Simulation summary

We ran r²SCAN+rVV10 on Sr2Pb4I5Br7 in Pm and found that its mean electron effective mass is 0.49 electron masses.
We ran HISS on trigonal HfSnPtS6 in P312, trigonal and found that its mean electron effective mass is 0.91 electron masses.
We ran mTASK on monoclinic Cd2Zn4S2Te3Se in Cm, monoclinic and found that its mean electron effective mass is 0.19 electron masses.
We ran MVS on monoclinic In5GaP4As2 in Cm, monoclinic and found that its mean electron effective mass is 0.12 electron masses.
When KNa2Au3AsP in R3m is calculated with HSE06 hybrid DFT (remark: doubtful), the mean electron effective mass is 0.25 electron masses.
We ran r²SCAN+SOC on Rb2LiAlF6 in P-3m1 and found that its mean electron effective mass is 0.54 electron masses.
We ran r²SCAN+D4 on monoclinic AlPS4 in C2/m, monoclinic and found that its mean electron effective mass is 0.61 electron masses.
When rhombohedral Cs4BeP2 in R-3m, rhombohedral is calculated with r2SCAN meta-GGA, the mean electron effective mass is 0.38 electron masses.